Calculated properties

Formula & Space group & Case & Method & Remark & Result \\
\hline
Cl on O's site in amorphous Ga-Zn oxide (Ga:Zn = 1:2) & - & at an O site originally bonded to Ga at 1.86 Å, Ga at 1.88 Å, Zn at 1.96 Å, Fermi level at the conduction band minimum, against ½Cl2 and ½O2 & DD-PBE0 & a learned potential made the glass; not checked against measurements; one site in one model; includes a lasting rearrangement of the glass & formation energy (charge +1) 2.90 eV; formation energy (charge -1) 2.67 eV \\
hexagonal La$_{2}$O$_{3}$ & P$\bar{3}$m1 & N$_\text{O}$, total magnetic moment 1 μB for q = +6 and 0 μB for q = +5, metastable configuration at q = +5 & DFT (r2SCAN) & it has rearranged away from the named sites; one charge is never the lowest (negative U); an unsure charge correction; one charge would lose its carrier to a band; one vibration describes it poorly; from an extrapolated curve; such barriers missed their lab check, and real ones can be far lower & Marcus capture barrier (electron capture at charge +6) 0.92 eV \\
MgO & Fm-3m & Pd on Mg's site, charge 0, spin 1, about Oh symmetry, nucleus: Pd with 6 O at 2.20 Å, part of the defect and with the most spin & PBEsol on HSE06 geometries & - & net spin on the atom (in its Voronoi cell) 1.227 electrons \\
amorphous multicomponent oxide with In, Ga and Zn cations in a mole ratio of 2:3:1 & - & O atom (bonded to 1 In and 2 Ga; 3.69 Å from the defect) at interstitial H (charge -1; as a hydroxyl; nearest metals Ga at 2.1 Å, Ga at 2.3 Å, In at 2.4 Å, Zn at 2.7 Å and Zn at 3.2 Å) & HSE06 on r2SCAN geometries & such values missed their lab check; a learned potential made the glass; the structure isn't a minimum in HSE06; metals trap two of the electrons, and in HSE06 such forms are almost never as stable as charge +1 & quadrupole coupling C_Q of ¹⁷O 5.63 MHz \\
C & Fd$\bar{3}$m & O$_\text{C}$, total magnetic moment 1 μB for q = +1 and 0 μB for q = 0 & DD-r2SCAN & the spin is unsure; may be a broken-symmetry spin state; such values missed their lab check & emission width at 0 K (hole capture at charge 0) 0.18 eV \\
perovskite-phase BaTiO$_{3}$ with 1 gallium substituted for titanium and 1 hydrogen interstitial for every 8 formula units & - & zero-stress geometry in P1, lowest-energy atomic arrangement found, axes chosen so that a$_{pc}$ ≤ b$_{pc}$ ≤ c$_{pc}$ & DFT (LDA) & not checked against measurements; includes local shifts around the defects & mean polar displacement of Ti along a 0.007 Å; mean polar displacement of Ti along b 0.072 Å; mean polar displacement of Ti along c 0.107 Å \\
reaction Pt(CH2CHCH2)2* → Pt(CH2CHCH2)(CH2CHCH)* + H* on Si-terminated PtSi(011) (axes b < a < c) precovered with 3.8 N(CH3)2 per nm² & - & surface cell area 1.58 nm² & r2SCAN+rVV10//rev-vdW-DF2 & the same calculation in rev-vdW-DF2 missed its lab check on clean surfaces' barriers & activation barrier from the adsorbed reactant 1.54 eV; energy of the transition state relative to the gas-phase reactant -0.85 eV \\
non-crystalline In-Zn oxide of metal composition In:Zn = 1:2 & - & O atom (bonded to 5 Zn; 2.76 Å from the defect) at an O vacancy (charge +2; the missing O was bonded to 1 In and 3 Zn; nearest metals Zn at 1.9 Å, Zn at 2.3 Å, In at 2.3 Å, Zn at 2.6 Å and Zn at 2.9 Å) & DFT (r2SCAN) & not checked against measurements; a learned potential made the glass; without the cell's charged background, about 0.2 eV higher per unit of positive charge; with the core hole its sign may differ & initial-state O 1s binding-energy shift (relative to its element's mean in the defect-free film) 0.18 eV; initial-state O 1s binding-energy shift (relative to the same atom without the defect) -0.38 eV \\
AlGa$_{7}$As$_{8}$ & F$\bar{4}$3m & Ti$_\text{i}$, ordered alloy & DD-RSH-CAM & a lower state may be missing; spin-orbit coupling matters here, and is left out; less sure for a partly filled d or f shell; this method missed its lab check & transition level above valence band (+2/+1) 0.77 eV; transition level below conduction band (+2/+1) 0.94 eV \\
bilayer of GaSe-type In2SSe (S-In-In-Se from the bottom) in AbbA CaaC stacking & - & sites labeled bottom to top, uppercase for anions and lowercase for cations & HSE06 on r2SCAN+rVV10 geometries & not checked against measurements & computed band gap 2.04 eV \\
an extra Sn atom in silicon-rich hydrogenated amorphous silicon nitride (SiN:H) with 13% H & - & charge +2, Fermi level at mid-gap, mean over cells' lowest sites & r2SCAN+rVV10 on r2SCAN geometries & not checked against measurements; the glass is a bond-switching model & solution energy (against bulk Sn) 2.93 eV; solution energy (against a free Sn atom) -0.45 eV \\
parallel-stacked heterobilayer of PtS$_{2}$ on GaS sliding from the AbbA BcA to the AbbA CaB configuration & - & atomic planes listed from the bottom, A/B/C for anions, layers strained to share one in-plane unit cell & rev-vdW-DF2 & not checked against measurements & peak interlayer shear stress (out of AbbA BcA stacking) 427 MPa \\